{"formula": "Ce2O2Cl5", "sg": "Cmmm, No. 65", "xc": "PBEsol", "near-Fermi-level density of states (DOS, window half-width ≈ 0.2 eV) [states/eV per atom]": 0.715}
{"formula": "NiAgAl3", "sg": "Cm, No. 8", "xc": "LDA", "near-Fermi-level density of states (DOS, window half-width ≈ 0.2 eV) [states/eV per atom]": 0.311}
{"formula": "ZrNbSe2Te2", "sg": "P-3m1", "case": "on the lattice of ZrTiSe2Te2", "xc": "LDA+SOC", "near-Fermi-level density of states (DOS, window half-width ≈ 0.2 eV) [states/eV per atom]": 0.705}
{"formula": "LaIrSbO6", "sg": "P312, No. 149", "xc": "PBEsol+SOC", "near-Fermi-level density of states (DOS, window half-width ≈ 0.2 eV) [states/eV per atom]": 0.503, "highest spin moment of any atom [μ_B]": 0.119, "magnitude of the largest atomic orbital magnetic moment [μ_B]": 0.148}
{"formula": "Fe2CoMn3Ni2", "sg": "R3m, No. 160", "xc": "r2SCAN", "near-Fermi-level density of states (DOS, window half-width ≈ 0.2 eV) [states/eV per atom]": 0.797, "spin polarisation of the electronic states near the Fermi level [%]": -61.18, "highest spin moment of any atom [μ_B]": 3.697}
{"formula": "orthorhombic strontium molybdenum trioxide", "case": "-0.75% uniaxial strain along [001]", "xc": "LDA", "remark": "doubtful", "near-Fermi-level density of states (DOS, window half-width ≈ 0.2 eV) [states/eV per atom]": 0.382}
{"formula": "HfCuSiAs", "sg": "P4/nmm", "xc": "PBEsol", "near-Fermi-level density of states (DOS, window half-width ≈ 0.2 eV) [states/eV per atom]": 0.178}
{"formula": "Cu2CrSiSe4", "sg": "I-42m, No. 121", "xc": "PBEsol", "near-Fermi-level density of states (DOS, window half-width ≈ 0.2 eV) [states/eV per atom]": 0.328, "spin polarisation of the electronic states near the Fermi level [%]": 100, "highest spin moment of any atom [μ_B]": 3.558}
{"formula": "PbPtN", "sg": "P42/mmc", "xc": "PBEsol", "near-Fermi-level density of states (DOS, window half-width ≈ 0.2 eV) [states/eV per atom]": 0.342}
{"formula": "Mg5Pd4Pt", "sg": "P4/mmm, No. 123", "case": "+2.25% shear strain between [100] and [001]", "xc": "mBEEF", "remark": "doubtful", "near-Fermi-level density of states (DOS, window half-width ≈ 0.2 eV) [states/eV per atom]": 0.234}
{"formula": "CePt2Al3", "sg": "P6/mmm", "xc": "HSE06", "near-Fermi-level density of states (DOS, window half-width ≈ 0.2 eV) [states/eV per atom]": 0.510}
{"formula": "molybdenum diarsenide", "sg": "C2/m, No. 12", "xc": "LDA", "near-Fermi-level density of states (DOS, window half-width ≈ 0.2 eV) [states/eV per atom]": 0.373}